ordered Al0.5In1.5NAs (#156) by RPBE (remark: doubtful: it includes the strain energy of another functional's geometry) => mixing energy relative to Al2NAs and In2NAs in the P3m1 structure 102.2 meV atom⁻¹